## La<sub>2</sub>ScAlO<sub>6</sub> (R-3), under biaxial strain of +0.8% in the (0001) plane
GGA-PBE results
lattice constant a: 5.662 Å
lattice constant c: 13.47 Å
density: 5.937 g/cm³
mean distance to the nearest neighbour: 2.058 Å
shortest distance from O to its first shell of neighbours: 1.946 Å
longest distance from O to its first shell of neighbours: 2.102 Å

## HfMoCSi (R3m)
PET-MAD-S 1.6 (machine-learned potential) results
remark: without LO-TO splitting
highest zone-center phonon: 633 cm-1